At the harmonic transition-state theory on RPBE//rev-vdW-DF2 level, the decomposition of surface-bound SiCl<sub>3</sub>CH<sub>3</sub> to surface-bound SiCl<sub>2</sub>CH<sub>3</sub> and chlorine adatom on W(110) (remark: the reactant is unbound in this method, so this means little) shows a log10 of the forward rate constant in s⁻¹ (200 °C) of 7.7, a log10 of the forward rate constant in s⁻¹ (300 °C) of 8.5 and a log10 of the forward rate constant in s⁻¹ (400 °C) of 9.1.
At the hybrid DFT (HSE06) level, an Al atom (bonded to 3 O at 1.82 to 1.98 Å and 1 Al at 2.77 Å; 1.4 Å from the defect's centre; 2.9 Å into the amorphous Al2O3 from the interface) at an O vacancy (charge 0; 3.1 Å into the amorphous Al2O3 from the interface) in a stack of amorphous ZrO<sub>2</sub>/amorphous Al<sub>2</sub>O<sub>3</sub> heterostructure (remark: one small model of the interface; includes a wider rearrangement of the stack) shows an intrinsic-atomic-orbital (IAO) charge of Al (ground state) of 0.82 e.
At the transition-state theory on HSE06-D3(BJ)//r2SCAN+rVV10 level, the etch step (*O)2SiF2 + Cl(g) → (*O)SiClF2 + *O• (Cl• breaking the Si-O back bond, from the Si side; once the site has reacted with 1 HF) on amorphous SiO<sub>2</sub> with 4.1 F/nm² (at a site where one Si atom starts bonded to F at 1.56, F at 1.57, O at 1.60, O at 1.60 Å, 1.45 nm² cell) (remark: this method missed its lab check on barriers; one patch of a glass that a learned potential made; one site of one small amorphous model; semilocal DFT tends to lower or remove radicals' barriers; the surface is metastable, as it has a lower form; without the halogen atom's spin-orbit coupling) shows a log10 of the rate of crossing the barrier in s⁻¹ (from the gas at 1 Torr, per free site, 25 °C) of -15.0, a log10 of the rate of crossing the barrier in s⁻¹ (from the gas at 1 Torr, per free site, 250 °C) of -7.0 and a log10 of the rate of crossing the barrier in s⁻¹ (from the gas at 1 Torr, per free site, 600 °C) of -2.7.
According to ωB97M-V//ωB97X-D3(BJ), loss of O⁻ from gaseous RuO<sub>4</sub>⁻ to give RuO<sub>3</sub> (remark: not checked against measurements; unsure, as CCSD(T) disagrees) has a dissociation energy at 0 K of 5.13 eV.